DFT results

crystal, system, theory, remark, result
bare (100) face of TiN, "reaction Mo(NMe2)4 → C8H23MoN4* + H* (by C-H scission, on the surface's metal atoms; Mo(NMe2)4 = tetrakis(dimethylamido)molybdenum) at a full inhibitor layer of aniline (bound by aniline → C6H6N* + ½ H2; 4.5 per nm²), 1.78 nm² slab cell, gas phase at 10 Pa", transition-state theory on rev-vdW-DF2//r²SCAN+rVV10, "not checked against measurements; from a constrained structure, not a true saddle; its electronic state is in doubt; the final products' energy is unknown; the inhibitors move aside, over an unknown barrier; with estimated vibrations", "common logarithm of the net per-site reaction rate in s⁻¹ at 150 °C, competition from other reactions ignored -52.7; common logarithm of the net per-site reaction rate in s⁻¹ at 250 °C, competition from other reactions ignored -43.9; common logarithm of the net per-site reaction rate in s⁻¹ at 350 °C, competition from other reactions ignored -38.0"
Ge(100)-(2×1):H with one H per dimer atom, "reaction Ge-H* + BCl3 → Ge-BCl2* + HCl, 1.28 nm² slab cell, gas phase at 10 Pa", transition-state theory on HSE06-D3(BJ)//r²SCAN+rVV10, r2SCAN+rVV10 missed its lab check on sticking probabilities; with estimated vibrations, "common logarithm of the net per-site reaction rate in s⁻¹ at 150 °C, competition from other reactions ignored -11.8; common logarithm of the net per-site reaction rate in s⁻¹ at 250 °C, competition from other reactions ignored -9.5; common logarithm of the net per-site reaction rate in s⁻¹ at 350 °C, competition from other reactions ignored -7.9; common logarithm of the net per-site reaction rate in s⁻¹ at 450 °C, competition from other reactions ignored -6.7"